First-principles data

DFT (r2SCAN) run on HfZr3CN3 (space group Amm2), neutral N interstitial, 32-atom cell finished: density of electronic states g(E) within roughly 0.4 eV on either side of the Fermi level = 0.251 states/eV per atom
WC run on Pt2GeSi (space group Pmc21) finished: density of electronic states g(E) within roughly 0.4 eV on either side of the Fermi level = 0.249 states/eV per atom
DFT (PBEsol) run on MoSi5C6 (space group No. 8), point defect B_{C} (site 6 of 6), sublattice concentration 1/18 finished: density of electronic states g(E) within roughly 0.4 eV on either side of the Fermi level = 0.218 states/eV per atom
DFT (PBEsol) run on Ge (space group Ia-3), Al substituting for Ge, 1 in 32 finished: density of electronic states g(E) within roughly 0.4 eV on either side of the Fermi level = 0.186 states/eV per atom
DFT (PBEsol) run on HfCo2 (space group No. 227), point defect Ni_{Co}, sublattice concentration 1/16 finished: density of electronic states g(E) within roughly 0.4 eV on either side of the Fermi level = 1.234 states/eV per atom, spin polarization P close to the Fermi level = -20.10 %, maximum spin magnetic moment on a single atom = 0.469 μB
DFT (PBE) run on Sn4TeS5Se2, 2D sheet (remark: doubtful) finished: density of electronic states g(E) within roughly 0.4 eV on either side of the Fermi level = 0.116 states/eV per atom
r2SCAN+D3(BJ) run on NbWMo2Se8 (space group No. 187) finished: density of electronic states g(E) within roughly 0.4 eV on either side of the Fermi level = 0.223 states/eV per atom
AM05 run on InBNSb (space group No. 156), point defect Si_{N}, ε_biaxial = -1.2%, strain plane (0001) in the ordered-cell basis, Si doping level 25% finished: density of electronic states g(E) within roughly 0.4 eV on either side of the Fermi level = 0.177 states/eV per atom
DFT (r2SCAN) run on BaN2 (space group C2/c) finished: density of electronic states g(E) within roughly 0.4 eV on either side of the Fermi level = 0.509 states/eV per atom
DFT (PBE) run on fluorite-type CoSi2 (space group Fm-3m), neutral Co vacancy, 24-atom cell finished: density of electronic states g(E) within roughly 0.4 eV on either side of the Fermi level = 0.356 states/eV per atom
DFT (PBE) run on ordered Hf0.5Zr0.5N (space group No. 187), point defect V_{N}⁰, 36 atoms per supercell finished: density of electronic states g(E) within roughly 0.4 eV on either side of the Fermi level = 0.288 states/eV per atom
DFT (PBE) run on MgGa2P2 (space group P63/mmc) finished: density of electronic states g(E) within roughly 0.4 eV on either side of the Fermi level = 0.079 states/eV per atom
DFT (LDA) run on CoNiSi4 (space group Pmmn) finished: density of electronic states g(E) within roughly 0.4 eV on either side of the Fermi level = 0.209 states/eV per atom
DFT (LDA) run on ZrTiSi2 (space group P21/m), Al substituting for Si (next to 2 Si, 3 Ti and 4 Zr), 12.5% Al finished: density of electronic states g(E) within roughly 0.4 eV on either side of the Fermi level = 0.421 states/eV per atom
DFT (PBE) run on Si4Ge3C (space group No. 215) finished: density of electronic states g(E) within roughly 0.4 eV on either side of the Fermi level = 0.096 states/eV per atom, energy relative to the composition-weighted average of SiC and SiGe in their F-43m forms = 268.3 meV atom⁻¹
DFT (PBEsol) run on Heusler VMn2Al (space group Fm-3m), Sn substituting for Al, 1 in 8 (remark: doubtful) finished: density of electronic states g(E) within roughly 0.4 eV on either side of the Fermi level = 0.698 states/eV per atom, spin polarization P close to the Fermi level = -75.75 %, total spin magnetic moment of the cell = 14.84 μB, maximum spin magnetic moment on a single atom = 1.316 μB
DFT (PBE) run on TiW3Al2C2 (space group No. 164), point defect O_{C} (site 1 of 3), O doping level: 8.33% finished: density of electronic states g(E) within roughly 0.4 eV on either side of the Fermi level = 0.494 states/eV per atom
DFT (PBEsol) run on AuCu3-type YIn3 (space group Pm-3m), neutral In-on-Y antisite, 32-atom cell (remark: doubtful) finished: density of electronic states g(E) within roughly 0.4 eV on either side of the Fermi level = 0.427 states/eV per atom
DFT (PBEsol) run on ordered Si0.5Ge0.5 (space group No. 225) finished: density of electronic states g(E) within roughly 0.4 eV on either side of the Fermi level = 0.527 states/eV per atom
MS2 run on IrPtSi2 (100) (space group No. 31), 7.1 Å thin film finished: density of electronic states g(E) within roughly 0.4 eV on either side of the Fermi level = 0.434 states/eV per atom
vdW-DF-cx run on ordered Ta0.2Nb0.8N (space group No. 38), point defect Cl_{N} (site 5 of 5), Cl doping level: 10% finished: density of electronic states g(E) within roughly 0.4 eV on either side of the Fermi level = 0.228 states/eV per atom
LDA (VWN) run on ZrV2 (space group I41/amd), under +2.4% of biaxial strain in the (001) plane finished: density of electronic states g(E) within roughly 0.4 eV on either side of the Fermi level = 1.779 states/eV per atom
DFT (PBE) run on Li6SiWS8 (space group No. 111) (remark: doubtful: the average over energy may be far from the value at the Fermi level itself, and can even change the other way) finished: density of electronic states g(E) within roughly 0.4 eV on either side of the Fermi level = 0.467 states/eV per atom
DFT (PBE) run on C49-TiSi2, point defect Ga_{Si} (12-fold site), Ga doping level: 25% finished: density of electronic states g(E) within roughly 0.4 eV on either side of the Fermi level = 0.343 states/eV per atom